Q: What does r2SCAN+rVV10 give for the reaction La-O + HCl → La-Cl + H-O of one molecule with one La-O bond in non-crystalline La2O3 (one representative 2.41 Å bond, the attacked lanthanum having 6 O neighbours and the leaving O having 4 La neighbours at 95°, 98° and 110° from the bond, in the reacted configuration) (remark: a learned potential made the glass; other bonds change too; the molecule falls apart with no barrier; the attacked bond doesn't fully break)?
A: The net charge on the attacked La by Bader partitioning is 2.08 e, the partial charge (Bader) on the leaving O is -1.37 e, the Bader effective charge of the Cl atom originating from the molecule is -0.77 e and the Bader charge of the transferred hydrogen is 0.59 e.